A Ge_Zr center in zirconium oxide [Pca21] was studied in r²SCAN, where its unpaired electron number in the q = +2 state equals 0.0, its unpaired electron number in the q = +1 state equals 1, its unpaired electron number in the q = 0 state equals 0.0 and its unpaired electron number in the q = -2 state equals 0.0.

Within HSE06, a Sb_Ta center in orthorhombic tantalum(V) nitride (8f site, 6-fold N coordination, ⟨d⟩ = 2.09 Å) is found to have a minimum Sb–N interatomic distance in charge state 0 of 2.00 Å and a Sb displacement from the ideal lattice site, charge state 0 of 0.05 Å.

Within ωB97M-V/SMD//B3LYP-D4 with no outer waters, the aqueous species WO3(H3SiO4)⁻ (tetrahedral, singlet, ligand bound by 1 O, protonated at O ×3; ligand, in any protonation state: silicate) is found to have a W-O(ligand) bond order (Wiberg) of 0.73 and a W–O(oxo) WBI of 1.48.

Within r²SCAN, nickel monosilicide [Pnma] (isostructural with MnP, axes chosen so that b < a < c, pulled parallel to [100], only the axial stress nonzero) (remark: this method missed its lab check; not well converged with the k-mesh, so an early peak may not be real; the crystal gives way abruptly) is found to have an ideal tensile strength (ITS, first local maximum in true stress) of 5.26 GPa.

the gas-phase reaction MoOCl4 + Si(OSiH3)3 → MoCl4 + Si(O)(OSiH3)3 (second reactant: a molecular model of an E′ centre, which is a threefold Si with an unpaired electron; surface modeled: silica) was studied in PW6B95-D3(BJ)//ωB97X-D3(BJ) (remark: not checked against measurements; the pair has a much lower bound form, so the molecule may stay on the site instead), where its ΔH_rxn at 298 K equals -54.5 kJ/mol.

Within PBEsol, lithium tantalate [R3c] (LiNbO3-type crystal, [10-10] compressive loading, cell otherwise free to relax) (remark: not checked against measurements; in r2SCAN an instability sets in before the peak) is found to have an ideal strength in compression (first peak of true stress vs. strain) of 48.9 GPa and a compressive strain (L0 − L)/L0 at the stress peak of 20 %.

the gas-phase reaction IrF3 → IrF2 + F was studied in CCSD(T)//PBE0-D3(BJ) (remark: not checked against measurements; the program warned about an electronic state), where its enthalpy of reaction at 298 K equals 291.5 kJ/mol.

An O atom (bonded to 2 Ga and 1 Zn; 2.19 Å from the defect) at interstitial H (charge -1; as a hydroxyl; nearest metals Ga at 2.4 Å, Ga at 2.5 Å, Zn at 2.8 Å, Ga at 2.9 Å and Ga at 3.1 Å) in amorphous form of InGaZnO4 was studied in r²SCAN (remark: not checked against measurements; a learned potential made the glass; metals trap two of the electrons, and in HSE06 such forms are almost never as stable as charge +1; without the cell's charged background, about 0.2 eV higher per unit of positive charge; with the core hole its sign may differ), where its initial-state O 1s core-level shift (CLS) from the mean O binding energy in the defect-free film equals 0.32 eV and its initial-state O 1s core-level binding energy shift relative to the same atom in the defect-free structure equals 0.20 eV.

Within rev-vdW-DF2, CH adsorbed on the Hf/N termination of HfN(100) (remark: the program warned about an electronic state) is found to have a net atoms-in-molecules (AIM) charge of the adsorbate of -0.58 e, an adsorbate-induced work function change, one adsorbate per 1.03 nm² of 0.14 eV and a highest harmonic wavenumber of the adsorbate of 2864 1/cm.

the gas-phase ion-pair formation e⁻ + HfCl3I → HfCl2I⁺ + Cl⁻ + e⁻ was studied in ωB97M-V//ωB97X-D3(BJ) (remark: not checked against measurements), where its thermochemical threshold at 0 K equals 9.27 eV.

Interstitial P in rutile GeO2 [P42/mnm] was studied in r²SCAN with HSE06 band edges (remark: a lower state may be missing), where its most positive stable charge state equals 5 e and its lowest charge state that is stable equals 0.00 e.

gaseous ZnMe(NHtBu) (name: (tert-butylamido)(methyl)zinc) was studied in ωB97M-V without VV10//ωB97X-D3(BJ) (remark: not checked against measurements), where its mean static electronic polarisability equals 14.7 Å^3.

an orthorhombic (Pca2_1) Hf0.5Zr0.5O2(111) ferroelectric capacitor with Ru(0001) electrodes at zero bias (6 cation planes thick, ordered alloy, hcp Ru strained to fit the film, abrupt single-domain model, polarization counted from cubic fluorite, with Ta in place of all the outermost cations and 1/2 O added for each outermost cation at its top interface, at the bottom electrode) was studied in RPBE on r²SCAN+rVV10 geometries (remark: the same calculation in r2SCAN+rVV10 missed its lab check; includes any change in the interface's bonding), where its electron barrier change ΔΦn upon polarization switching (away from the electrode minus toward it) equals -0.32 eV.

Within optB88-vdW//r²SCAN+rVV10, the reaction N-H* + Ru(C6H6)(chd) → N-Ru(chd)(C6H6·H)* (Ru(C6H6)(chd) = (benzene)(1,3-cyclohexadiene)ruthenium) on amorphous Si3N4, surface groups: 4.3 NH2/nm² + 4.3 NH/nm² (surface cell area 1.16 nm²) (remark: r2SCAN+rVV10 missed its lab check on barriers; a lower path may exist; its edge-sharing tetrahedra may be unusually reactive; one patch of a glass that a learned potential made; the slab has a lower form) is found to have a reaction barrier from the adsorbed state of 1.83 eV and an apparent activation energy relative to the separated reactants of 0.79 eV.

Within ωB97M-V//ωB97X-D3(BJ), the reaction PH(SiH3)(g) → P(SiH3)(g) + H(g) (remark: not checked against measurements) is found to have a dissociation energy at 0 K of 3.27 eV.

gallium-doped Hf0.5Zr0.5O2, monoclinic P21/c polymorph, 6.25% cation-site substitution, 1.56% of O sites vacant as compensation (Hf15Zr15Ga2O63 SQS supercell, one configuration, matched to the polar phase's (111) plane at -1% biaxial strain, own lowest-energy orientation) was studied in r²SCAN+rVV10 (remark: not checked against measurements; the monoclinic phase is strongly distorted), where its average clamped static dielectric constant equals 26.2, its strain-clamped static permittivity along the film normal, long axis at ~55° and twofold axis at ~55° to the normal, normal within its acute angle equals 25.3, its mean electronic dielectric constant equals 4.68, its lowest principal clamped static permittivity ε^S equals 16.9, its middle eigenvalue of the static dielectric tensor at fixed strain equals 25.4 and its highest principal static relative permittivity at constant strain equals 36.4.

the gas-phase reaction In(OEt)3 + H2O → In(OH)(OEt)2 + EtOH was studied in ωB97M-V//PBE0-D3(BJ) (remark: not checked against measurements), where its enthalpy of reaction at 298 K equals 0.9 kJ/mol, its ΔGr at 298 K and 1 bar equals -7 kJ/mol, its ΔGr at 500 K and 1 bar equals -14 kJ/mol and its ΔGr at 700 K and 1 bar equals -22 kJ/mol.

Within HSE06 (relaxed in HSE06), interstitial H in amorphous In-Ga oxide (In:Ga = 1:1) (180-atom sample no. 8) (remark: a learned potential made the glass; the activation energy is too high, to judge by measurements) is found to have a percolation threshold energy for long-range hopping above the most stable site, charge state +1 of 1.60 eV.

the gas-phase oxidative addition Pt(CH2CHCH2)2 + H2 → PtH2(CH2CHCH2)2 was studied in CCSD(T)//ωB97X-D3(BJ) (remark: the same calculation in ωB97M-V missed its lab check on activation energies; its basis overbinds saddles with such heavy atoms, so the barrier is probably too low), where its enthalpy of activation at 298 K (singlet pathway, from separated reactants) equals 69.1 kJ/mol.

Within PBEsol on rescaled r²SCAN geometries, the V_Sc–H complex in ScAl [Pm-3m] (H with 2 Al and 3 Sc neighbors) (remark: not checked against measurements) is found to have an interstitial H–vacancy binding energy without zero-point correction (positive = attractive) of 0.07 eV and a H–vacancy binding energy (relative to interstitial H, positive for attraction, with r2SCAN ZPE correction) of 0.05 eV.

Within r²SCAN-D4//ωB97X-D3(BJ), the gas-phase dissociative electron attachment e⁻ + WO2(OMe)2 → WO(OMe)2 + O⁻ (remark: not checked against measurements) is found to have a thermochemical threshold at 0 K of 5.81 eV.

Within scalar-relativistic CCSD(T), the isolated neutral Mn–Au diatomic system (lowest-lying state found, classical elastic scattering, repulsive part of the interaction, vs. relative kinetic energy) (remark: not checked against measurements) is found to have a momentum transfer cross-section σmt at a collision energy of 100 eV of 4.46 Å².

Within ωB97M-V without VV10//ωB97X-D3(BJ), gaseous SiMe2(NMe2) (name: (dimethylamido)dimethylsilicon) is found to have a dipole moment of 0.95 D.

An O atom (bonded to 2 Ga and 1 Zn; 2.61 Å from the defect) at an O vacancy holding one H (charge -1; as H on metal; the missing O was bonded to 2 In and 1 Ga; nearest metals Ga at 1.7 Å, In at 2.1 Å, Zn at 2.7 Å, In at 3.4 Å and Zn at 3.5 Å) in non-crystalline In–Ga–Zn oxide with [In]:[Ga]:[Zn] = 4:2:3 was studied in r²SCAN (remark: not checked against measurements; a learned potential made the glass; it may ionize in a larger cell; metals trap two of the electrons, and in HSE06 such forms are almost never as stable as charge +1; includes a lasting rearrangement of the glass; without the cell's charged background, about 0.2 eV higher per unit of positive charge; with the core hole its sign may differ), where its initial-state O 1s core-level shift (CLS) from the mean O binding energy in the defect-free film equals -0.25 eV and its initial-state O 1s core-level binding energy shift relative to the same atom in the defect-free structure equals -0.10 eV.

the reaction cyclo[CCH(O)CH2CH2CCHCH2CH]* + O* → cyclo[CCH(O)CH2CH2CCHCHCH]* + OH* on Rh(111) was studied in optB88-vdW//rev-vdW-DF2 (remark: the same calculation in rev-vdW-DF2 missed its lab check), where its reaction barrier referenced to the separately adsorbed reactants equals 1.39 eV.

Within harmonic transition-state theory on RPBE//rev-vdW-DF2, the reaction HCl* + O* → OH* + Cl* on Al/Ni-terminated NiAl(110) (remark: a lower minimum lies just before the saddle) is found to have a log10 of the forward rate coefficient in s⁻¹ per surface site at 200 °C, for unit coverages of the reactants of 10.4, a log10 of the forward rate coefficient in s⁻¹ per surface site at 300 °C, for unit coverages of the reactants of 10.5 and a log10 of the forward rate coefficient in s⁻¹ per surface site at 400 °C, for unit coverages of the reactants of 10.6.

the Rh/TiN/Rh sandwich with fcc (111) metal and a 7-plane, N-terminated B1 TiN(111) interlayer (bottom-to-top order, 9:7:9 commensurate interface supercell (surface cells per layer), max. strain 1.2%, layer-to-layer twist of close-packed rows 19°, then 19°, top electrode twinned with respect to the bottom one) was studied in RPBE (remark: the same calculation in r2SCAN missed its lab check; an idealized interface), where its work of adhesion between the TiN and the upper Rh equals 1.24 J/m².

Within r²SCAN+rVV10//rev-vdW-DF2, the Cl-transfer step from adsorbed SiH2Cl to the W(110) surface, SiH2Cl* → SiH2* + Cl* (remark: not checked against measurements) is found to have a ΔrE for separately adsorbed species of -0.89 eV.

Within transition-state theory on optB88-vdW//r²SCAN+rVV10, the reaction OH* + BuPO3H2 → O2P(OH)Bu* + H2O (BuPO3H2 = butylphosphonic acid) on H/O/TiN(111) with a full O layer on the next-layer N sites and an H:O ratio of 1:3, H sitting on O (lateral cell area 0.93 nm², under 10 Pa of gas) (remark: r2SCAN+rVV10 missed its lab check on sticking probabilities; from a constrained structure, not a true saddle; with estimated vibrations) is found to have a log₁₀ of the net reaction rate per surface site (s⁻¹) at 150 °C, side reactions ignored of -17.7, a log₁₀ of the net reaction rate per surface site (s⁻¹) at 250 °C, side reactions ignored of -12.5, a log₁₀ of the net reaction rate per surface site (s⁻¹) at 350 °C, side reactions ignored of -11.0 and a log₁₀ of the net reaction rate per surface site (s⁻¹) at 450 °C, side reactions ignored of -10.0.

Within r²SCAN on HSE06 geometries, a V_Zr center in ordered Hf0.5Zr0.5O2 [Pc] (polar orthorhombic phase, Hf and Zr in alternate (001) planes, charge -3, spin 1/2, about C1 symmetry, nucleus: Hf with 7 O at 2.01 to 2.28 Å, 2.12 Å from the atom with the most spin) (remark: this charge is never the stable one) is found to have an atomic spin population (Voronoi partitioning) of -0.010 electrons.

the surface reaction IrH(CO)3(ads) + H(ads) → Ir(CO)3(ads) + H2(ads) on Ir(111) was studied in RPBE//rev-vdW-DF2 (remark: this method puts whole depositions too far uphill), where its ΔrE for separately adsorbed species equals 0.63 eV.

Within DD-RSH-CAM, an Ir_Ga center in gallium(III) arsenide is found to have a minimum Ir–As interatomic distance in charge state +2 of 2.37 Å, an Ir displacement from the ideal lattice site, charge state +2 of 0.08 Å, a minimum Ir–As interatomic distance in charge state +1 of 2.37 Å, an Ir displacement from the ideal lattice site, charge state +1 of 0.03 Å, a minimum Ir–As interatomic distance in charge state 0 of 2.36 Å and an Ir displacement from the ideal lattice site, charge state 0 of 0.22 Å.